r2SCAN + spin-orbit coupling gives hexagonal silver cobalt sulfide AgCoS$_2$ (P6$_3$/mmc) a spin splitting of the valence band of 0.00 meV, a linear spin-splitting coefficient for holes of 0.00 eV Å, a CB spin splitting of 0.00 meV and a conduction band spin splitting parameter α$_c$ of 0.00 eV Å.
r2SCAN + spin-orbit coupling predicts that Br1 Cs4 H1 Te1 (I4mm, #107) has a spin splitting of the valence band of 0.00 meV and a CB spin splitting of 0.00 meV.
r2SCAN + spin-orbit coupling predicts that orthorhombic cesium scandium oxide Cs$_5$ScO$_4$ (Pmmn) has a spin splitting of the valence band of 0.00 meV, a linear spin-splitting coefficient for holes of 0.00 eV Å, a CB spin splitting of 0.00 meV and a conduction band spin splitting parameter α$_c$ of 0.00 eV Å.
r2SCAN + spin-orbit coupling gives tetragonal Ga$_4$SnSb$_2$Se (I$\bar{4}$2m) a spin splitting of the valence band of 0.00 meV, a linear spin-splitting coefficient for holes of 0.26 eV Å, a CB spin splitting of 0.00 meV and a conduction band spin splitting parameter α$_c$ of 0.06 eV Å.
r2SCAN + spin-orbit coupling gives triclinic Ba$_2$(HF$_2$)(PF$_6$)F$_2$ (P$\bar{1}$) a spin splitting of the valence band of 0.00 meV, a linear spin-splitting coefficient for holes of 0.00 eV Å, a CB spin splitting of 0.00 meV and a conduction band spin splitting parameter α$_c$ of 0.00 eV Å.
r2SCAN + spin-orbit coupling gives monoclinic sodium cerium vanadium oxide NaCeVO$_5$ (C2/c) a spin splitting of the valence band of 0.00 meV, a linear spin-splitting coefficient for holes of 0.00 eV Å, a CB spin splitting of 0.00 meV and a conduction band spin splitting parameter α$_c$ of 0.00 eV Å.
r2SCAN + spin-orbit coupling predicts that orthorhombic CuPO$_3$ (Pbcm) has a spin splitting of the valence band of 0.00 meV, a linear spin-splitting coefficient for holes of 0.00 eV Å, a CB spin splitting of 0.00 meV and a conduction band spin splitting parameter α$_c$ of 0.00 eV Å.
r2SCAN + spin-orbit coupling gives monoclinic RaBiBS$_4$ (C2/m) a spin splitting of the valence band of 0.00 meV, a linear spin-splitting coefficient for holes of 0.00 eV Å, a CB spin splitting of 0.00 meV and a conduction band spin splitting parameter α$_c$ of 0.00 eV Å.